First-principles data

Within BLYP, a neutral As vacancy defect (Vac_{As}) in As1 In3 Sb2 in I4̄m2 (30-atom cell) is found to have a calculated gap between filled and empty levels of 0.000 eV. Mo on the Sb site (Mo_{Sb}) in B1 O4 Sb1 in I4₁/amd (12.5% Mo) was studied in r²SCAN (remark: doubtful), where its calculated gap between filled and empty levels equals 0.743 eV. As on the S site (As_{S}) (site 5 of 7) in ordered W₀.₅Mo₀.₅S₁.₇₅Te₀.₂₅ in P3m1 (1 in 21) was studied in GGA-PBEsol, where its calculated gap between filled and empty levels equals 0.000 eV. Within PW91, niobium arsenide in I4₁md is found to have a calculated gap between filled and empty levels of 0.000 eV. O on the Cl site (O_{Cl}) in Cl6 Cs2 In1 Li1 in Fm3̄m (8.33% O) was studied in HSE06@PBE, where its calculated gap between filled and empty levels equals 2.614 eV, its net spin moment of the cell equals 1 μB and its largest spin moment on one atom equals 0.491 μB. Within GGA-PBEsol, a neutral Ge vacancy in α-quartz GeO2 in P3121 (27-atom cell) is found to have a calculated gap between filled and empty levels of 0.352 eV. Ag2 Ga1 Te4 V1 in I4̄ was studied in LDA, where its calculated gap between filled and empty levels equals 0.000 eV. A neutral Sn vacancy defect (Vac_{Sn}) (site 2 of 2) in ordered Ge₀.₅Sn₁.₅SiN₄ in C2 (28-atom cell) was studied in HSE06, where its calculated gap between filled and empty levels equals 0.822 eV, its net spin moment of the cell equals 4 μB and its largest spin moment on one atom equals 0.594 μB. Within r2SCAN+rVV10, Pb on the Ga site (Pb_{Ga}) (site 2 of 2) in Ga1 Lu3 O6 in R3̄ (1 in 4) is found to have a calculated gap between filled and empty levels of 0.347 eV. Within HSE06, N on the O site (N_{O}) (site 1 of 9) in Ba2 O9 Sr1 Ti3 in Pm (11.1% N) is found to have a calculated gap between filled and empty levels of 0.489 eV, a net spin moment of the cell of 1 μB and a largest spin moment on one atom of 0.562 μB. A neutral Sb vacancy defect (Vac_{Sb}) (site 4 of 6) in Al5 Ga1 Sb6 in Cm (36-atom cell) was studied in GGA-PBEsol, where its calculated gap between filled and empty levels equals 0.000 eV. Within HSE06, Fe on the Si site (Fe_{Si}) in silicon diselenide in C2/c (1 in 12) is found to have a calculated gap between filled and empty levels of 0.774 eV, a net spin moment of the cell of 4 μB and a largest spin moment on one atom of 3.502 μB. Sb on the S site (Sb_{S}) in potassium dithioferrate in C2/c (1 in 16) was studied in GGA-PBE, where its calculated gap between filled and empty levels equals 0.000 eV. Within WC, a neutral Ti antisite on the Pt site (Ti_{Pt}) in Pt1 Si1 Ti1 in F4̄3m (24-atom cell) is found to have a calculated gap between filled and empty levels of 0.000 eV. Na on the Ca site (Na_{Ca}) in As1 Au1 Ca2 in Immm (under -3% of biaxial strain in the (110) plane (on the ordered crystal's own axes), 25% Na) was studied in GGA-PBEsol, where its calculated gap between filled and empty levels equals 0.000 eV. Within GGA-PBE, Bi on the Sn site (Bi_{Sn}) (site 2 of 2) in ordered Sn₀.₅Ge₀.₂₅Si₀.₂₅O₂ in Imm2 (25% Bi) is found to have a calculated gap between filled and empty levels of 0.000 eV.